Crystal, Symmetry, Functional, Result, expt.
MgCu₂SnTeSe₃, "Cm, monoclinic", r2SCAN meta-GGA, density 5.182 g/cm³; mean distance to the nearest neighbour 2.485 Å; lattice constant a 8.369 Å; lattice constant b 8.342 Å; lattice constant c 7.149 Å; β of the conventional cell 125.4 °, -
Ca₃Cd₂, "Immm, orthorhombic", DFT (PBEsol), density 3.765 g/cm³; mean distance to the nearest neighbour 3.089 Å; lattice constant a 5.067 Å; lattice constant b 6.813 Å; lattice constant c 8.817 Å; mean distance from the Cd site to its 9 nearest neighbours 3.275 Å, -
zinc-blende GaN, "F-43m, cubic", r2SCAN meta-GGA, density 6.077 g/cm³; mean distance to the nearest neighbour 1.951 Å; lattice constant a 4.506 Å; shortest distance from Ga to another atom 1.951 Å, "density 6.095 g/cm³ (zincblende), a = 4.52 Å (3C, 298 K)"
BAl₂P₃, "Immm, orthorhombic", r2SCAN meta-GGA, density 3.088 g/cm³; mean distance to the nearest neighbour 2.328 Å; lattice constant a 3.242 Å; lattice constant b 4.937 Å; lattice constant c 10.60 Å; mean distance from the B site to its 6 nearest neighbours 2.290 Å, -
La₃Y₂LuSb₃P₃, "Cm, monoclinic", r2SCAN meta-GGA, density 5.982 g/cm³; mean distance to the nearest neighbour 2.964 Å; lattice constant a 7.444 Å; lattice constant b 12.89 Å; lattice constant c 7.522 Å; β of the conventional cell 109.3 °, -
Sr₃Sc₂O₇, "I4/mmm, tetragonal", r2SCAN meta-GGA, density 4.445 g/cm³; mean distance to the nearest neighbour 2.187 Å; lattice constant a 4.091 Å; lattice constant c 20.74 Å; mean distance from the Sr site to its first shell of neighbours 2.814 Å, -
BaSr₅O₆, "P-62m, hexagonal", r2SCAN meta-GGA, density 5.304 g/cm³; mean distance to the nearest neighbour 2.540 Å; lattice constant a 6.219 Å; lattice constant c 6.275 Å; mean distance from Ba to its 6 nearest neighbours 2.674 Å; mean distance from Sr to its 6 nearest neighbours 2.586 Å, -
Ga₄PAs₂Sb, "Pmm2, orthorhombic", r2SCAN meta-GGA, density 5.136 g/cm³; mean distance to the nearest neighbour 2.435 Å; lattice constant a 4.053 Å; lattice constant b 8.119 Å; lattice constant c 5.714 Å; mean distance from the Ga site to its 4 nearest neighbours 2.484 Å, -